Within DFT-PBEsol, H diffusion along the Σ7 (0001) twist grain boundary in hcp Ru (remark: the same calculation in r2SCAN missed its lab check) is found to have a segregation energy from its most stable site in bulk Ru (negative if bound) of -0.23 eV.